* Ti(NH)Br4* dissociation to Ti(NH)Br3* + Br* on the TiN(100) surface exposing both N and Ti: harmonic transition-state theory on RPBE//rev-vdW-DF2 log10 of the forward rate constant in s⁻¹ (200 °C) 9.1, log10 of the forward rate constant in s⁻¹ (300 °C) 9.7, log10 of the forward rate constant in s⁻¹ (400 °C) 10.1, log10 of the backward rate constant in s⁻¹ (300 °C, per site at unit coverages) 2.0
* the reaction MoO2Br2* → MoOBr2* + O* on Mo(110) precovered with 10.7 Si per nm², 1.12 nm² cell: RPBE//rev-vdW-DF2 (remark: an adsorbed state may be short-lived; the barrier may be far too high, as the path may not begin at the reactant's lowest pose; only an estimate, as no saddle converged) activation barrier from the adsorbed reactant 0.75 eV
* A15 Mo3Al (Pm-3n), orientation-averaged, single crystal, diffuse surface scattering (p = 0): PBEsol + a Boltzmann size-effect model (remark: not checked against measurements; its bulk resistivity comes from a calculation that missed its lab check) thin-film resistivity at 295 K (5 nm thick) 33.0 μΩ cm, thin-film resistivity at 295 K (10 nm thick) 25.9 μΩ cm, thin-film resistivity at 295 K (20 nm thick) 22.2 μΩ cm, thin-film resistivity at 295 K (50 nm thick) 20.2 μΩ cm
* underdense amorphous InGaZnO4 of density 5.53 g/cm³, O atom (of a hydroxyl; neighbours Zn at 1.91 Å (which has 4 O), Zn at 1.97 Å (3 O); H at 1.002 Å; 1.0 Å from the defect) at interstitial H (charge -1; as a hydroxyl; nearest metals Zn at 2.4 Å, Zn at 2.5 Å, Zn at 2.7 Å, In at 3.2 Å and Ga at 3.3 Å): r2SCAN ΔSCF (remark: a learned potential made the glass; it may ionize in a larger cell; metals trap two of the electrons, and in HSE06 such forms are almost never as stable as charge +1; includes a lasting rearrangement of the glass; without the cell's charged background, about 0.2 eV higher per unit of positive charge) core-level O 1s binding-energy shift (relative to its element's mean in the defect-free film) 0.43 eV